Relaxed structures from a DFT study of these cases:
- Mg on Ga's site with added H near the interface of amorphous SiO2 on amorphous InGaZnO4
- Mg on Ga's site near the interface of amorphous SiO2 on amorphous InGaZnO4

They can include metastable forms and reference structures, such as a clean host or a free molecule. Learned potentials proposed many of the starting structures, and made any amorphous part.

A periodic cell (Ga19In20MgO150Si35Zn20, charge -1), relaxed in HSE06:
245
Lattice="11 0 0 0 11 0 0 0 26.3236" pbc="T T T"
Si 9.31 10.068 0.08
O 7.621 9.962 0.155
O 9.749 0.547 0.354
O 6.718 1.894 0.386
O 4.651 3.764 0.541
O 1.558 7.499 0.523
Zn 8.845 2.146 0.599
Zn 0.443 5.803 0.601
Ga 6.284 0.159 0.716
O 2.187 2.51 0.717
O 2.164 10.477 0.806
In 5.402 5.794 0.925
O 9.537 6.051 0.988
O 6.665 7.443 1.11
O 9.992 9.051 1.166
In 8.635 7.595 1.892
Ga 0.941 8.706 1.942
Zn 2.989 3.882 2
In 1.933 1.015 2.204
O 9.04 3.207 2.184
O 1.05 4.729 2.185
O 6.072 10.762 2.467
O 4.326 5.389 2.671
O 2.728 8.461 2.841
Zn 4.646 9.376 2.762
Ga 10.683 3.602 2.857
O 10.965 7.48 3.089
O 0.771 10.25 3.118
O 5.992 2.816 3.17
O 0.426 1.986 3.268
O 3.536 10.934 3.336
O 3.123 2.525 3.445
Zn 7.867 2.495 3.518
Zn 3.665 6.979 3.75
O 8.171 8.542 3.658
Ga 5.56 4.484 3.799
O 7.021 5.589 3.928
Zn 0.787 5.899 3.935
Zn 7.42 10.29 3.874
In 5.058 1.187 4.032
Ga 2.263 9.86 4.164
O 8.573 0.814 4.259
O 5.15 8.177 4.261
O 10.349 4.524 4.471
In 10.665 0.611 4.646
In 9.953 8.168 4.791
O 2.43 6.124 4.929
Zn 6.843 7.375 4.868
Ga 2.598 2.208 5.199
O 6.136 10.832 5.251
O 1.779 0.556 5.387
In 8.39 4.931 5.422
O 7.332 3.113 5.536
O 4.779 4.557 5.46
O 2.68 9.009 5.7
O 10.591 9.835 5.718
O 8.594 6.954 5.824
O 4.297 1.887 5.918
Zn 5.041 9.28 5.994
O 0.21 7.004 6.079
O 1.896 3.579 6.231
O 10.174 1.865 6.288
Zn 10.917 3.669 6.282
Ga 3.177 4.984 6.301
In 8 1.25 6.387
Ga 1.91 7.534 6.509
Ga 5.662 3.489 6.75
O 6.224 7.914 6.971
O 9.524 4.767 7.233
In 2.046 10.498 7.259
O 3.032 6.403 7.438
O 8.196 10.467 7.417
Ga 10.044 6.604 7.502
O 6.183 1.806 7.6
O 6.683 4.855 7.601
Zn 10.078 9.813 7.61
O 4.251 10.15 7.577
Ga 4.55 0.96 7.688
O 4.042 3.924 7.924
Ga 7.542 8.812 7.889
O 1.565 8.631 8.137
O 2.787 1.296 8.178
O 9.245 8.108 8.237
Zn 10.452 1.686 8.328
O 8.552 2.177 8.414
Zn 5.646 6.609 8.398
O 0.357 10.991 8.431
Ga 2.478 3.048 8.541
Ga 8.008 3.98 8.607
O 0.643 3.258 8.797
O 0.386 6.152 8.764
Ga 6.882 1.416 9.414
In 2.244 7.021 9.395
O 4.302 7.684 9.501
O 6.872 9.059 9.601
O 5.078 0.695 9.668
Ga 10.787 4.679 9.659
In 4.785 9.622 9.761
O 6.697 3.233 9.901
Zn 4.944 4.157 9.901
O 8.983 4.881 9.862
Zn 0.96 9.732 10.018
O 3.228 3.064 10.313
O 6.05 5.91 10.326
O 3.291 5.657 10.616
O 2.881 10.179 10.769
O 10.325 10.392 10.833
O 7.714 0.657 10.861
In 8.42 9.556 10.916
In 3.221 1.165 11.072
Mg 7.87 5.86 11.142
O 1.359 8.069 11.101
O 0.473 5.001 11.348
Ga 4.678 6.724 11.288
O 9.739 2.526 11.455
Zn 2.3 4.293 11.537
O 8.98 7.428 11.608
Ga 10.577 0.929 11.838
In 7.699 2.677 11.809
O 1.288 1.624 11.976
O 4.734 8.477 12.063
O 5.663 2.395 12.267
In 0.053 6.963 12.296
Zn 10.46 3.895 12.626
O 7.536 4.609 12.596
In 2.673 8.912 12.738
O 7.528 9.489 12.804
O 4.531 5.714 13.069
O 3.578 1.137 13.154
O 9.932 0.053 13.402
O 2.157 6.878 13.394
Si 5.115 1.546 13.545
O 2.42 4.188 13.475
Zn 8.487 7.903 13.504
Ga 5.742 9.197 13.531
Zn 7.893 0.218 13.625
O 5.903 0.129 13.709
O 10.168 5.558 13.653
O 10.376 8.392 13.738
O 1.358 10.128 13.77
In 5.983 4.282 13.902
Si 3.087 5.641 13.89
In 1.868 2.105 13.996
O 8.207 2.079 14.015
O 10.825 2.719 14.149
Si 10.821 9.886 14.151
O 6.67 7.778 14.418
O 4.077 9.209 14.531
O 5.172 2.591 14.747
Si 9.436 2.551 14.974
Si 9.724 5.464 15.201
O 9.054 4.032 15.53
O 3.393 5.664 15.483
O 8.642 6.65 15.496
O 6.308 5.357 15.567
Si 6.998 6.763 15.652
O 10.352 10.054 15.713
O 2.089 2.03 15.972
O 0.022 5.659 16.133
Si 4.042 9.7 16.085
O 9.696 1.564 16.227
O 5.365 10.595 16.316
O 2.735 10.535 16.505
O 7.885 10.767 16.534
Si 9.487 0.023 16.66
Si 3.585 5.136 16.999
Si 2.46 1.018 17.131
O 4.383 3.756 17.059
O 6.631 7.458 17.063
O 4.181 8.473 17.115
Si 6.495 0.196 17.268
O 6.298 1.796 17.404
O 2.092 4.965 17.632
Si 0.572 5.508 17.624
Si 4.948 2.542 17.928
Si 5.235 7.522 17.876
O 3.774 1.437 18.001
O 4.444 6.126 17.962
O 1.274 0.942 18.228
O 9.934 10.768 18.185
O 0.546 6.995 18.278
O 10.598 4.544 18.497
O 6.428 10.567 18.762
Si 10.928 0.709 19.047
O 10.086 2.067 19.3
O 5.698 8.096 19.331
O 5.334 3.103 19.406
O 2.577 8.116 19.605
Si 1.137 7.383 19.713
Si 10.345 3.577 19.761
Si 5.836 9.616 19.91
O 4.314 9.97 20.358
O 0.283 0.028 20.46
O 3.112 4.003 20.467
O 0.147 8.395 20.493
O 1.339 6.035 20.566
O 0.647 3.528 20.703
Si 4.696 3.844 20.667
O 9.109 4.103 20.689
O 5.253 5.355 20.865
Si 3.311 8.82 20.87
Si 1.766 4.587 21.104
Si 0.594 9.717 21.327
O 6.704 9.77 21.255
O 4.034 7.65 21.741
O 2.158 9.562 21.724
O 4.978 2.994 22.01
Si 5.002 6.401 22.066
Si 8.821 3.953 22.271
O 6.466 6.951 22.419
O 7.55 3.004 22.524
O 1.905 4.751 22.698
O 10.807 9.809 22.711
O 8.888 8.022 22.822
Si 6.742 10.349 22.78
O 6.071 0.818 22.883
Si 6.115 2.416 22.99
O 10.152 3.424 23.011
O 8.523 5.398 22.99
O 8.323 10.585 23.093
Si 7.845 6.865 23.207
O 4.362 5.564 23.323
Si 9.419 9.452 23.401
O 6.09 9.341 23.832
Si 2.914 5.075 23.899
O 5.787 2.89 24.504
Si 10.566 3.458 24.581
O 2.372 6.361 24.734
O 0.737 2.378 24.83
O 2.964 3.708 24.775
O 7.582 6.907 24.812
O 9.68 9.378 24.981
O 2.986 0.937 25.089
O 2.837 9.096 25.078
O 10.89 4.95 25.166
O 9.14 3.191 25.338
Si 2.251 2.379 25.427
In 8.701 5.274 25.647
In 6.191 8.448 25.634
Si 2.759 7.592 25.718
Si 3.174 10.499 25.875
Si 5.954 3.215 26.079
O 4.31 7.288 26.195
O 6.878 4.553 26.305
O 4.78 10.328 26.309

A periodic cell (Ga19HIn20MgO150Si35Zn20, charge +1, net moment 1 μB), relaxed in r2SCAN:
246
Lattice="11 0 0 0 11 0 0 0 26.3236" pbc="T T T"
O 6.872 4.552 0.002
Si 9.316 10.101 0.115
O 4.705 10.285 0.137
O 7.621 9.984 0.185
O 6.704 1.904 0.396
O 9.759 0.564 0.497
O 1.542 7.472 0.517
Zn 8.824 2.162 0.603
O 4.627 3.768 0.563
Zn 0.449 5.783 0.572
Ga 6.268 0.168 0.716
O 2.128 2.51 0.715
O 2.037 10.416 0.801
In 5.407 5.81 0.929
O 9.546 6.02 1.001
O 6.646 7.48 1.172
O 10 9.039 1.167
Zn 3 3.888 1.941
In 8.643 7.576 1.907
Ga 0.902 8.746 1.873
In 1.847 1.014 2.172
O 9.059 3.241 2.187
O 1.067 4.749 2.2
O 6.047 10.831 2.489
Zn 4.582 9.417 2.615
O 4.298 5.433 2.68
O 2.68 8.477 2.815
Ga 10.693 3.636 2.872
O 10.946 7.496 3.088
O 0.698 10.27 3.139
O 6.017 2.89 3.172
O 3.48 10.954 3.291
O 0.478 2.06 3.388
O 3.15 2.559 3.406
Zn 7.863 2.512 3.47
Zn 3.653 7.026 3.72
O 8.171 8.585 3.674
Ga 5.556 4.554 3.781
Zn 7.397 10.324 3.837
O 7.018 5.675 3.91
Zn 0.806 5.932 3.881
In 5.006 1.246 3.954
Ga 2.227 9.862 4.128
O 8.549 0.857 4.238
O 5.123 8.275 4.191
O 10.357 4.557 4.511
In 10.622 0.624 4.667
Zn 6.83 7.463 4.814
In 9.972 8.203 4.796
O 2.412 6.168 4.944
Ga 2.507 2.221 5.109
O 6.161 10.961 5.262
O 1.728 0.567 5.383
In 8.412 4.998 5.361
O 4.77 4.63 5.451
O 7.298 3.212 5.609
O 2.645 9.031 5.683
O 10.563 9.861 5.794
O 4.214 1.905 5.865
O 8.596 7.013 5.878
Zn 5.026 9.383 5.877
O 0.215 7.026 6.128
O 1.82 3.568 6.226
Ga 3.123 4.955 6.249
In 7.879 1.24 6.348
O 10.06 1.859 6.342
Zn 10.824 3.653 6.337
Ga 1.936 7.535 6.498
Ga 5.657 3.558 6.713
O 6.178 7.983 6.842
In 1.965 10.487 7.227
O 9.409 4.811 7.3
O 3.185 6.429 7.4
Ga 10.028 6.641 7.522
O 4.257 10.146 7.522
O 8.103 10.483 7.481
Ga 4.491 0.973 7.562
O 6.091 1.893 7.586
Zn 9.984 9.858 7.649
O 6.48 4.966 7.742
O 3.924 3.902 7.861
Zn 5.221 6.636 7.93
Ga 7.496 8.772 7.859
O 2.751 1.238 8.186
O 1.623 8.602 8.17
O 9.214 8.122 8.332
Zn 10.311 1.652 8.362
Ga 2.355 2.993 8.433
O 8.434 2.25 8.495
O 0.304 10.988 8.46
Ga 7.947 4.115 8.638
O 0.535 3.224 8.728
O 0.437 6.118 8.75
Ga 6.765 1.568 9.384
In 2.302 6.978 9.421
O 4.373 7.609 9.48
O 5.079 0.684 9.629
O 6.857 8.95 9.617
Zn 4.786 4.097 9.728
Ga 10.794 4.661 9.659
In 4.756 9.603 9.659
O 6.58 3.38 9.962
O 8.998 4.843 9.969
Zn 0.964 9.675 9.98
O 3.121 3.015 10.228
H 6.575 7.357 10.259
O 3.555 5.534 10.578
O 6.441 6.506 10.744
O 2.869 10.123 10.69
O 7.728 0.676 10.767
O 10.316 10.347 10.823
In 8.501 9.353 10.875
In 3.217 1.113 10.964
O 1.426 8.023 11.111
O 0.572 4.951 11.326
Mg 8.119 5.82 11.403
Ga 4.739 6.721 11.438
O 9.756 2.454 11.458
Zn 2.398 4.248 11.534
O 9.156 7.428 11.691
Ga 10.598 0.855 11.87
In 7.746 2.7 11.882
O 1.3 1.571 11.963
O 5.817 1.939 12.096
O 4.711 8.498 12.097
In 0.184 6.913 12.389
Zn 10.663 3.788 12.621
O 7.46 4.564 12.689
O 7.543 9.477 12.74
In 2.703 8.964 12.772
O 3.629 0.946 13.056
O 4.553 5.703 13.123
O 2.182 6.841 13.407
O 9.932 10.985 13.424
Si 5.159 1.366 13.466
O 2.439 4.133 13.463
O 10.176 5.475 13.609
Zn 8.576 7.972 13.573
Ga 5.749 9.136 13.581
Zn 7.926 0.136 13.74
O 10.482 8.359 13.828
O 1.387 10.207 13.806
O 5.95 0.012 13.9
Si 3.087 5.586 13.926
In 1.919 1.918 13.985
O 8.223 2.028 14.011
O 10.862 2.629 14.149
In 5.98 4.311 14.064
Si 10.864 9.878 14.223
O 6.748 7.766 14.428
O 5.122 2.551 14.538
O 4.063 9.135 14.577
Si 9.458 2.512 14.976
Si 9.767 5.422 15.185
O 9.064 4.001 15.498
O 3.429 5.607 15.502
O 8.703 6.632 15.492
O 6.352 5.377 15.691
Si 7.065 6.783 15.71
O 10.385 10.052 15.769
O 2.181 1.975 15.946
O 0.086 5.596 16.092
Si 4.018 9.615 16.148
O 9.69 1.546 16.245
O 5.345 10.495 16.396
O 7.881 10.73 16.507
O 2.714 10.466 16.555
Si 9.479 0.009 16.705
O 4.408 3.678 17.007
Si 3.623 5.077 17.03
O 6.664 7.511 17.089
O 4.149 8.361 17.145
Si 2.46 0.972 17.151
Si 6.497 0.132 17.297
O 6.279 1.737 17.385
Si 0.602 5.48 17.616
O 2.125 4.929 17.651
Si 4.944 2.492 17.949
Si 5.258 7.473 17.917
O 3.759 1.395 18.044
O 4.53 6.035 17.983
O 1.214 0.964 18.177
O 0.57 6.978 18.242
O 9.89 10.767 18.236
O 10.603 4.529 18.472
O 6.478 10.527 18.799
Si 10.905 0.727 19.066
O 10.05 2.078 19.314
O 5.336 3.1 19.403
O 5.71 8.056 19.368
O 2.587 8.075 19.605
Si 1.123 7.382 19.696
Si 10.344 3.589 19.765
Si 5.847 9.584 19.945
O 4.313 9.943 20.349
O 3.128 4.086 20.42
O 0.136 8.427 20.44
O 0.321 0.06 20.465
O 1.268 6.039 20.576
O 0.667 3.512 20.679
Si 4.701 3.866 20.661
O 9.123 4.153 20.696
O 5.314 5.354 20.886
Si 3.308 8.793 20.875
Si 1.763 4.599 21.088
Si 0.594 9.725 21.315
O 6.69 9.741 21.305
O 2.152 9.534 21.724
O 4.03 7.627 21.757
O 4.931 3.002 22.009
Si 5.019 6.394 22.09
Si 8.809 3.977 22.273
O 7.515 3.05 22.509
O 6.464 6.981 22.47
O 1.918 4.724 22.686
O 10.794 9.829 22.692
Si 6.72 10.37 22.814
O 6.052 0.842 22.875
O 8.89 8.047 22.876
Si 6.087 2.441 22.983
O 10.139 3.416 23.001
O 8.529 5.411 23.044
O 8.301 10.611 23.129
Si 7.849 6.886 23.249
O 4.379 5.539 23.342
Si 9.42 9.493 23.419
Si 2.923 5.04 23.893
O 6.039 9.404 23.896
O 5.763 2.908 24.507
Si 10.554 3.418 24.57
O 2.369 6.317 24.742
O 0.719 2.324 24.807
O 2.959 3.667 24.774
O 7.583 6.927 24.862
O 9.713 9.469 25.002
O 2.978 0.902 25.141
O 2.825 9.068 25.082
O 10.897 4.905 25.177
O 9.117 3.154 25.323
Si 2.226 2.351 25.418
In 8.704 5.255 25.637
Si 2.748 7.557 25.713
In 6.189 8.445 25.658
Si 3.12 10.455 25.909
Si 5.931 3.223 26.081
O 4.303 7.282 26.204

A periodic cell (Ga19HIn20MgO150Si35Zn20, charge +2), relaxed in r2SCAN:
246
Lattice="11 0 0 0 11 0 0 0 26.3236" pbc="T T T"
O 6.874 4.54 0.001
Si 9.307 10.093 0.12
O 7.615 9.969 0.186
O 4.7 10.265 0.158
O 6.704 1.893 0.407
O 9.741 0.553 0.539
O 1.542 7.458 0.519
Zn 8.815 2.158 0.618
O 4.632 3.756 0.577
Zn 0.445 5.774 0.568
Ga 6.268 0.156 0.719
O 2.14 2.492 0.724
O 2.032 10.39 0.81
In 5.404 5.8 0.92
O 9.536 6.004 0.997
O 6.62 7.487 1.179
O 9.997 9.028 1.168
Zn 3.011 3.868 1.942
In 8.62 7.568 1.88
Ga 0.916 8.738 1.86
In 1.863 0.996 2.177
O 9.058 3.222 2.211
O 1.072 4.73 2.194
O 6.061 10.817 2.498
Zn 4.603 9.395 2.604
O 4.305 5.419 2.684
O 2.715 8.458 2.815
Ga 10.706 3.618 2.873
O 10.981 7.483 3.08
O 0.718 10.245 3.15
O 6.025 2.869 3.181
O 3.498 10.936 3.297
O 0.477 2.034 3.377
O 3.159 2.544 3.425
Zn 7.868 2.497 3.501
Zn 3.678 7.008 3.724
O 8.183 8.576 3.661
Ga 5.561 4.535 3.779
Zn 7.414 10.309 3.836
O 7.024 5.654 3.91
Zn 0.832 5.915 3.861
In 5.019 1.226 3.962
Ga 2.253 9.832 4.123
O 5.147 8.261 4.211
O 8.558 0.839 4.264
O 10.378 4.537 4.512
In 10.645 0.6 4.661
Zn 6.852 7.446 4.816
In 9.99 8.182 4.773
O 2.425 6.154 4.951
Ga 2.541 2.203 5.134
O 6.187 10.933 5.268
O 1.746 0.553 5.396
In 8.423 4.973 5.353
O 4.785 4.601 5.455
O 7.314 3.18 5.613
O 2.667 9.015 5.691
O 8.601 6.994 5.84
O 10.559 9.844 5.784
O 4.248 1.882 5.891
Zn 5.047 9.362 5.899
O 0.223 7.026 6.128
O 1.845 3.549 6.249
O 10.091 1.838 6.345
Zn 10.846 3.647 6.329
Ga 3.148 4.941 6.256
In 7.893 1.221 6.373
Ga 1.951 7.51 6.484
Ga 5.667 3.522 6.724
O 6.203 7.967 6.858
In 2.007 10.473 7.227
O 9.429 4.797 7.281
O 3.201 6.421 7.4
Ga 10.048 6.616 7.522
O 4.287 10.135 7.54
O 8.117 10.482 7.533
Ga 4.518 0.961 7.613
O 6.125 1.856 7.622
Zn 9.997 9.825 7.631
O 6.496 4.941 7.738
O 3.95 3.884 7.868
Zn 5.249 6.612 7.95
Ga 7.509 8.761 7.888
O 2.763 1.22 8.205
O 1.631 8.605 8.183
O 9.231 8.101 8.304
Zn 10.329 1.646 8.353
Ga 2.368 2.986 8.426
O 8.473 2.242 8.483
O 0.307 10.974 8.457
Ga 7.957 4.092 8.636
O 0.546 3.205 8.735
O 0.464 6.092 8.735
Ga 6.838 1.482 9.425
In 2.323 6.948 9.411
O 4.381 7.604 9.479
O 6.872 8.949 9.643
O 5.084 0.676 9.682
Ga 10.803 4.646 9.658
In 4.77 9.592 9.709
Zn 4.812 4.048 9.751
O 9.007 4.867 9.942
Zn 0.977 9.637 9.945
O 6.613 3.331 9.951
O 3.123 3.015 10.223
H 6.593 7.358 10.279
O 3.569 5.521 10.571
O 6.441 6.495 10.74
O 2.856 10.125 10.707
O 10.386 10.349 10.813
O 7.732 0.666 10.86
In 8.481 9.496 10.893
In 3.211 1.119 10.972
O 1.423 8.021 11.081
O 0.571 4.971 11.323
O 9.793 2.503 11.441
Mg 8.134 5.84 11.387
Ga 4.743 6.713 11.438
Zn 2.396 4.25 11.527
O 9.133 7.485 11.69
Ga 10.623 0.894 11.823
In 7.751 2.688 11.831
O 1.313 1.613 11.96
O 4.713 8.511 12.075
O 5.719 2.273 12.248
In 0.173 6.942 12.374
Zn 10.646 3.823 12.626
O 7.538 4.558 12.684
In 2.693 8.984 12.755
O 7.56 9.468 12.801
O 3.613 0.978 13.074
O 4.556 5.697 13.114
O 9.901 10.99 13.346
O 2.193 6.863 13.375
Si 5.117 1.445 13.509
O 2.431 4.151 13.459
Zn 7.92 0.18 13.64
O 10.206 5.497 13.608
Zn 8.562 7.942 13.588
Ga 5.724 9.153 13.572
O 5.958 0.066 13.767
O 10.474 8.374 13.822
O 1.357 10.239 13.763
Si 3.089 5.604 13.918
In 1.909 1.966 13.991
O 8.205 2.029 14.018
In 5.986 4.244 13.984
O 10.838 2.635 14.137
Si 10.838 9.902 14.188
O 6.683 7.749 14.386
O 4.052 9.192 14.55
O 5.09 2.535 14.682
Si 9.442 2.528 14.981
Si 9.749 5.443 15.171
O 8.656 6.649 15.409
O 9.041 4.022 15.471
O 3.397 5.637 15.498
O 6.326 5.341 15.616
Si 7.009 6.757 15.66
O 10.352 10.106 15.722
O 2.142 2.026 15.957
O 0.032 5.634 16.114
Si 4.017 9.675 16.126
O 9.678 1.581 16.256
O 5.347 10.567 16.317
O 2.704 10.518 16.517
O 7.869 10.761 16.508
Si 9.463 0.037 16.7
O 4.383 3.718 17.035
Si 3.584 5.105 17.028
O 6.632 7.483 17.044
O 4.164 8.436 17.133
Si 2.446 1.01 17.152
Si 6.48 0.173 17.278
O 6.274 1.777 17.383
O 2.085 4.942 17.639
Si 0.564 5.495 17.632
Si 5.241 7.501 17.899
O 3.757 1.417 18.028
Si 4.937 2.525 17.953
O 4.476 6.086 17.967
O 1.208 0.989 18.18
O 9.899 10.771 18.217
O 0.541 6.988 18.266
O 10.572 4.531 18.48
O 6.426 10.544 18.767
Si 10.897 0.734 19.067
O 10.03 2.076 19.319
O 5.717 8.072 19.344
O 5.333 3.105 19.414
O 2.573 8.073 19.618
Si 1.108 7.382 19.718
Si 10.324 3.588 19.774
Si 5.83 9.598 19.931
O 4.298 9.943 20.345
O 3.115 4.079 20.412
O 0.32 0.058 20.457
O 0.124 8.425 20.466
O 1.258 6.034 20.59
O 0.653 3.507 20.68
Si 4.688 3.87 20.667
O 9.11 4.153 20.713
O 5.294 5.361 20.886
Si 3.298 8.796 20.883
Si 1.753 4.589 21.09
Si 0.588 9.731 21.323
O 6.682 9.755 21.286
O 2.145 9.539 21.736
O 4.032 7.637 21.765
O 4.916 3.013 22.02
Si 5.013 6.397 22.094
Si 8.801 3.972 22.289
O 7.502 3.054 22.527
O 6.466 6.972 22.472
O 1.918 4.7 22.689
O 10.782 9.852 22.696
Si 6.704 10.37 22.802
O 6.036 0.842 22.864
O 8.891 8.046 22.889
Si 6.072 2.439 22.985
O 10.128 3.399 23.014
O 8.531 5.405 23.078
O 8.282 10.608 23.133
O 4.374 5.542 23.349
Si 7.847 6.887 23.258
Si 9.411 9.501 23.42
Si 2.922 5.026 23.894
O 6.019 9.402 23.883
O 5.75 2.889 24.517
Si 10.556 3.398 24.577
O 2.354 6.299 24.744
O 0.723 2.309 24.82
O 2.961 3.657 24.784
O 7.575 6.932 24.872
O 9.714 9.487 25.003
O 2.823 9.054 25.084
O 2.979 0.885 25.154
O 10.891 4.891 25.18
O 9.125 3.135 25.344
Si 2.233 2.338 25.424
In 8.7 5.246 25.617
In 6.169 8.44 25.644
Si 2.743 7.54 25.707
Si 3.117 10.436 25.915
Si 5.931 3.211 26.085
O 4.299 7.264 26.194

A periodic cell (Ga19HIn20MgO150Si35Zn20), relaxed in r2SCAN:
246
Lattice="11 0 0 0 11 0 0 0 26.3236" pbc="T T T"
O 6.903 4.522 0.018
O 4.777 10.277 0.045
Si 9.342 10.034 0.108
O 7.648 9.935 0.161
O 9.794 0.512 0.402
O 6.743 1.859 0.372
O 1.562 7.46 0.518
Zn 8.868 2.106 0.587
O 4.654 3.728 0.553
Zn 0.472 5.755 0.604
Ga 6.31 0.129 0.716
O 2.173 2.492 0.718
O 2.135 10.424 0.808
In 5.408 5.777 0.911
O 9.565 5.996 0.992
O 6.643 7.452 1.165
O 10.012 9.007 1.199
In 8.645 7.528 1.907
Ga 0.953 8.673 1.925
Zn 3.006 3.86 1.98
In 1.946 0.987 2.199
O 9.073 3.174 2.161
O 1.091 4.71 2.204
O 6.114 10.729 2.475
O 4.326 5.375 2.665
Zn 4.688 9.319 2.702
O 2.78 8.413 2.821
Ga 10.706 3.579 2.852
O 6.038 2.79 3.089
O 0.016 7.436 3.101
O 0.8 10.203 3.142
O 0.481 1.984 3.319
O 3.581 10.896 3.295
O 3.171 2.508 3.436
Zn 7.919 2.433 3.49
Ga 5.596 4.453 3.727
O 8.204 8.479 3.687
Zn 3.716 6.953 3.756
Zn 7.462 10.227 3.838
O 7.052 5.57 3.916
In 5.103 1.163 3.98
Zn 0.823 5.861 3.964
Ga 2.33 9.809 4.138
O 8.641 0.725 4.209
O 5.199 8.169 4.271
O 10.356 4.496 4.469
In 10.714 0.54 4.642
In 10.002 8.126 4.806
Zn 6.877 7.348 4.868
O 2.487 6.1 4.977
Ga 2.619 2.191 5.18
O 6.222 10.828 5.261
O 1.83 0.522 5.375
O 7.382 2.959 5.431
O 4.822 4.504 5.399
In 8.336 4.871 5.471
O 2.762 8.971 5.681
O 10.633 9.785 5.788
O 4.336 1.863 5.886
O 8.62 6.918 5.877
Zn 5.08 9.299 5.98
O 0.267 6.918 6.066
Zn 10.93 3.594 6.197
In 8.011 1.091 6.336
O 10.213 1.783 6.308
O 1.926 3.549 6.284
Ga 3.267 4.942 6.316
Ga 1.992 7.47 6.473
Ga 5.735 3.384 6.616
O 6.185 7.907 7.028
O 9.6 4.683 7.216
In 2.043 10.45 7.235
O 6.839 4.7 7.388
O 6.206 1.746 7.548
O 3.244 6.415 7.461
Ga 10.055 6.549 7.468
O 8.222 10.385 7.523
O 4.271 10.138 7.593
Ga 4.524 0.965 7.657
Zn 10.123 9.702 7.678
O 4.079 3.867 7.869
O 1.523 8.562 8.02
Ga 7.549 8.714 7.972
O 2.756 1.288 8.13
Zn 10.476 1.624 8.325
Zn 5.144 6.796 8.274
O 9.258 8.017 8.307
O 8.571 2.113 8.405
Ga 2.436 3.039 8.48
Ga 8.131 3.94 8.476
O 0.387 10.926 8.493
O 0.415 6.087 8.736
O 0.621 3.195 8.898
Ga 6.879 1.52 9.318
In 2.082 7.147 9.458
O 5.048 0.8 9.631
O 4.115 7.843 9.61
Zn 4.94 4.13 9.718
Ga 10.78 4.665 9.687
O 6.867 9.057 9.702
O 8.976 4.887 9.801
In 4.789 9.73 9.803
O 6.728 3.319 9.905
O 5.764 5.895 10.159
Zn 0.98 9.974 10.178
O 3.226 3.192 10.261
O 7.545 0.744 10.831
O 2.983 5.87 10.828
Mg 7.543 5.5 10.943
In 8.374 9.875 10.934
O 2.895 10.349 10.872
O 10.292 10.613 10.88
H 7.441 7.73 11.013
In 3.415 1.34 11.173
O 1.278 8.246 11.179
Ga 4.534 6.768 11.285
O 0.362 5.042 11.428
O 9.585 2.599 11.505
Zn 2.194 4.254 11.534
O 8.2 7.305 11.458
Ga 10.588 1.126 11.932
In 7.511 2.553 11.901
O 1.315 1.819 11.992
O 4.762 8.535 12.086
O 5.385 2.184 12.175
In 0.371 6.91 12.521
Zn 10.159 4.037 12.633
O 7.413 4.509 12.601
In 2.732 9.119 12.759
O 7.554 9.582 12.848
O 4.551 5.767 13.088
O 9.889 0.157 13.433
O 3.455 1.029 13.353
Zn 8.38 7.834 13.368
O 2.393 4.275 13.492
O 2.217 6.989 13.526
O 10.228 8.44 13.469
Si 5.002 1.495 13.617
Ga 5.747 9.213 13.572
O 9.99 5.71 13.678
O 5.876 0.134 13.822
O 1.265 10.11 13.791
Zn 7.867 0.197 13.921
Si 3.123 5.686 13.925
In 5.956 4.372 14.035
O 8.112 2.106 14.092
In 1.803 2.226 14.051
O 10.736 2.824 14.106
Si 10.714 9.887 14.074
O 6.696 7.785 14.423
O 4.064 9.209 14.569
O 5.156 2.634 14.723
Si 9.389 2.593 14.993
Si 9.675 5.526 15.277
O 3.457 5.673 15.507
O 9.007 4.076 15.562
O 10.213 9.95 15.639
O 6.337 5.426 15.683
O 8.649 6.719 15.687
Si 7.007 6.852 15.737
O 2.04 2.156 16.031
O 0.053 5.652 16.103
Si 3.983 9.73 16.119
O 9.731 1.541 16.177
O 5.327 10.587 16.368
O 2.691 10.626 16.458
O 7.848 10.805 16.462
Si 9.468 0 16.617
Si 3.607 5.143 17.033
Si 2.428 1.089 17.145
O 4.429 3.776 17.067
O 6.543 7.621 17.07
O 4.059 8.515 17.176
Si 6.478 0.198 17.286
O 6.292 1.8 17.402
O 2.104 4.945 17.626
Si 0.588 5.503 17.618
Si 5.159 7.587 17.917
O 3.758 1.473 18.013
Si 4.957 2.557 17.956
O 4.439 6.152 17.994
O 9.922 10.756 18.136
O 1.246 0.967 18.239
O 0.58 6.993 18.264
O 10.59 4.542 18.468
O 6.46 10.567 18.778
Si 10.885 0.713 19.034
O 10.03 2.07 19.273
O 5.367 3.111 19.426
O 5.654 8.122 19.373
O 2.598 8.113 19.628
Si 10.331 3.577 19.745
Si 1.155 7.375 19.715
Si 5.837 9.642 19.947
O 0.22 0.018 20.443
O 3.118 3.983 20.429
O 4.314 10.011 20.388
O 0.15 8.381 20.486
O 1.342 6.012 20.553
O 0.653 3.499 20.661
Si 4.701 3.859 20.677
O 9.119 4.13 20.691
O 5.229 5.383 20.864
Si 3.311 8.848 20.896
Si 1.771 4.557 21.083
Si 0.569 9.717 21.32
O 6.718 9.777 21.283
O 2.138 9.595 21.717
O 4.033 7.684 21.783
O 4.975 3.015 22.026
Si 4.995 6.418 22.086
Si 8.831 3.95 22.275
O 6.469 6.948 22.435
O 7.557 2.997 22.509
O 1.919 4.7 22.679
O 10.786 9.811 22.705
Si 6.732 10.351 22.818
O 6.062 0.823 22.894
O 8.884 8.013 22.852
Si 6.119 2.424 22.996
O 10.173 3.412 22.996
O 8.527 5.382 23.033
Si 7.841 6.856 23.239
O 8.308 10.576 23.167
O 4.364 5.557 23.334
Si 9.42 9.442 23.434
Si 2.914 5.044 23.893
O 6.048 9.342 23.852
O 5.801 2.906 24.51
Si 10.583 3.406 24.572
O 2.351 6.332 24.716
O 0.755 2.32 24.806
O 2.974 3.679 24.777
O 7.571 6.892 24.848
O 9.727 9.352 25.008
O 3.017 0.906 25.117
O 2.844 9.066 25.073
O 10.919 4.892 25.18
O 9.145 3.13 25.311
Si 2.262 2.347 25.425
In 8.721 5.228 25.636
Si 2.756 7.556 25.703
In 6.184 8.432 25.652
Si 3.176 10.457 25.891
Si 5.968 3.19 26.093
O 4.311 7.251 26.173
